Calculated properties

Rh2ZnB [No. 11] by r²SCAN+SOC => electronic density of states near the Fermi level (within about 0.4 eV) 0.348 states/eV per atom
alpha-magnesium sesquicarbide, substitutional barium impurity at the magnesium site, sublattice concentration 1/12 by HSE => calculated maximum bandgap in the neighbourhood of the Fermi energy 2.078 eV, calculated gap between the highest occupied and lowest unoccupied levels 2.078 eV
HfRhNiSn(110) surface [No. 216], t_film = 9.0 Å by OFR2 (remark: doubtful: it includes the strain energy of another functional's geometry) => surface energy γ 1.51 J/m^2
InAl4As4Sb [No. 160], neutral interstitial copper, pure-element reservoirs, 40-atom supercell by r²SCAN+D4 => defect formation energy 1.85 eV
BaMg3(0001) surface [No. 194], t_film = 10.7 Å by DFT-LDA (remark: doubtful: it includes the strain energy of another functional's geometry) => surface energy γ 0.55 J/m^2
In7GaAs8 [No. 119], substitutional tin impurity at the indium site (site 3 of 3), sublattice concentration 1/14 by SG4 => substitution energy E_sub 0.59 eV
Ga3Al2PSb4 [No. 160] by SevenNet-l3i5 (machine-learned potential) => Voigt–Reuss–Hill shear modulus 19.83 GPa, Young's modulus (Voigt–Reuss–Hill average) 52.01 GPa, C11 71.40 GPa, C12 31.51 GPa, C13 30.93 GPa, C33 85.44 GPa
MgZn6Ga2 [No. 71] by r²SCAN+D3(BJ)-ATM+SOC => electronic density of states near the Fermi level (within about 0.4 eV) 0.317 states/eV per atom
ScRh3(111) surface [No. 221], t_film = 9.0 Å by GGA-PBEsol => electronic density of states near the Fermi level (within about 0.2 eV) 0.952 states/eV per atom
Cs2CuAuCl2Br4 [No. 139], neutral missing cesium atom, 30 atoms/cell by HSE (remark: doubtful) => total spin magnetic moment of the cell 1 μ_B
Co2CuAl3 [P4/mmm], (101) surface, 13.4 Å film by r²SCAN (remark: doubtful: the cells may be in different spin or electronic states, so their differences needn't come from the stated change) => surface energy γ 2.57 J/m^2
MnAsS4 [No. 12], 2D form, 1-layer by HSE => WF 5.67 eV